Q: What does PET-OMat-S+D3(BJ) (machine-learned potential) give for ZrSnS3Se (#31)?
A: The compression modulus is 37 GPa.

Q: What does HSE06 give for Ti2NbCN2(100) surface (#107) (7.6 Å thick layer)?
A: The electronic density of states near the Fermi level (within about 0.2 eV) is 0.268 states/eV per atom.

Task: estimate the r2SCAN result for Cr3S4-type tricobalt tetraselenide.
Answer: formation energy -0.31 eV/atom
In the lab, Co0.75Se (alloy, γ) shows a formation enthalpy of -54.5 kJ/mol, or -0.323 eV/atom (298.15 K, recalculated from 700 K with estimated heat capacity, electrochemical cell EMF).

Task: estimate the MACE-MPA-0+D3(BJ) (machine-learned potential) result for strontium zinc oxide (#166).
Answer: compression modulus 63 GPa

Task: estimate the PBEsol+DMFT result for RhCu4Al5(110) surface (#83) (9.3 Å thick layer).
Answer: maximum dynamically screened moment of a d shell in the paramagnetic state 0.060 Bohr magnetons, largest instantaneous d-shell magnetic moment 1.085 Bohr magnetons and quasiparticle mass enhancement 1/Z 1.019

Task: estimate the PBEsol result for the point defect Sn(Zn)[0] in La5Zn2Sn (#140) (32 atoms per supercell, pure elements as reference).
Answer: defect formation enthalpy ΔHf -1.36 eV

Q: What does LDA give for Fe2Ir3Zn(110) surface (#123) (3.8 Å thick layer)?
A: The net magnetization is 0.82 μB/atom.

Task: estimate the r2SCAN-L result for the point defect V(Ga)[0] (site 5 of 5) in InGa5N5Sb (#156) (36-atom supercell).
Answer: electronic density of states near the Fermi level (within about 0.4 eV) 0.163 states/eV per atom

Q: What does r2SCAN-L give for LuCu2Si2 (#139)?
A: The electronic density of states near the Fermi level (within about 0.2 eV) is 0.202 states/eV per atom.

Q: What does r2SCAN+rVV10 give for a sheet of h-BN (P63/mmc) (3 layers)?
A: The ionization potential is 6.08 eV.

Task: estimate the r2SCAN result for Co5GaB2 (#71) (remark: doubtful: it relaxed to a cell whose proportions differ from the given one's by over 8%).
Answer: net magnetization 0.75 μB/atom

Q: What does r2SCAN give for the (100) surface of AuAg2SiSe4 (I-42m) (5.8 Å film)?
A: The surface energy per unit area is 0.32 J/m².

Q: What does SOGGA give for Sn3TeSe3 (#11)?
A: The electronic density of states near the Fermi level (within about 0.4 eV) is 0.375 states/eV per atom.

Q: What does PBEsol+D3(BJ) give for I substituting for Te (next to 4 Hg) in CdHgSeTe (P-4m2) (1 in 8)?
A: The substitution energy E_sub is -0.27 eV.

Task: estimate the PET-OMat-S (machine-learned potential) result for a neutral Cu-on-Ni antisite (next to 7 Cu, 4 Ni and 1 Ta) in TaNi6Cu5 (P2/m) (24-atom cell, from the pure elements).
Answer: defect formation enthalpy ΔHf 0.16 eV

Q: What does HLE17 give for K2Ir2Te3Se (#8)?
A: The theoretical band gap Eg is 1.17 eV.